Computed values

crystal & space group & method & remark & result \\
\hline
high quartz (silica) & - & DFT-r2SCAN & - & ΔE(VB1–VB2) 0.00 eV \\
CaSc$_{2}$Au$_{4}$In & R-3m, #166 & DFT-r2SCAN & - & orbital-resolved DOS at E$_{F}$ for Ca 3d (eV⁻¹ per Ca atom) 0.20; orbital-resolved DOS at E$_{F}$ for Sc 3d (eV⁻¹ per Sc atom) 0.73; orbital-resolved DOS at E$_{F}$ for Au 5d (eV⁻¹ per Au atom) 0.059; orbital-resolved DOS at E$_{F}$ for In 5s (eV⁻¹ per In atom) 0.024; orbital-resolved DOS at E$_{F}$ for In 5p (eV⁻¹ per In atom) 0.36 \\
Mn$_{2}$Rh$_{5}$SiB$_{2}$ & P4/mbm, #127 & DFT-r2SCAN & metallic, and in good metals electrons carry most of the heat & Pugh ratio (K/G) 2.16; longitudinal wave speed c$_{L}$ 6.42 km s⁻¹; transverse wave speed c$_{T}$ 3.43 km s⁻¹; average acoustic velocity 3.84 km s⁻¹; Debye temperature 496 K; κ$_{min}$ 1.4 W/(m K) \\
Y2RuRhZn & Imm2 & DFT-r2SCAN & metallic, and in good metals electrons carry most of the heat & Pugh ratio (K/G) 3.22; longitudinal wave speed c$_{L}$ 4.57 km s⁻¹; transverse wave speed c$_{T}$ 2.14 km s⁻¹; average acoustic velocity 2.41 km s⁻¹; Debye temperature 266 K; κ$_{min}$ 0.68 W/(m K) \\
Na$_{6}$MnTe$_{4}$ & P6$_{3}$mc, #186 & r2SCAN+rVV10 & - & magnitude of m$_{s}$(Mn) with SOC 4.32 μB \\
LaCO & C2/m & DFT-r2SCAN & - & compression modulus 93 GPa \\
Sr$_{2}$CuAu$_{6}$Al & C2/m, #12 & DFT-r2SCAN & - & principal EFG component V$_{zz}$ at the Sr site 2.20 ×10²¹ V/m²; asymmetry parameter η of the Sr EFG tensor 0.18; size of the Sr NMR quadrupolar coupling C$_{Q}$ 16.2 MHz; max. NQR freq. (Sr) 2.70 MHz; principal EFG component V$_{zz}$ at the Cu site -4.23 ×10²¹ V/m²; asymmetry parameter η of the Cu EFG tensor 0.69 \\
CsCdMn$_{2}$Br$_{8}$ & P-3, #147 & r2SCAN+U+rVV10 & - & magnetisation μ$_{0M}$ 0.28 T; spin polarization of the density of states at the Fermi level 100 % \\
TlS$_{3}$Br & P-1, #2 & r2SCAN+rVV10 shifted to the HSE06 gap & - & RI at 589 nm (vibration direction 34° from b) 2.31; index of refraction at 589 nm for light polarized 30° from the c-axis 2.34; index of refraction for a-polarized light (589 nm) 2.73 \\
RbPdScCl$_{6}$ & P312, #149 & DFT-HSE06 & - & calculated E$_{g}$^dir 3.49 eV \\
diamond-cubic germanium & Fd-3m, #227 & DFT-r2SCAN & - & ΔE(VB1–VB2) 0.00 eV \\
LaMg$_{3}$Pd & P2$_{1}$/m, #11 & DFT-r2SCAN & - & average QTAIM charge of La 1.21 e; average QTAIM charge of Mg 0.59 e; average QTAIM charge of Pd -2.98 e \\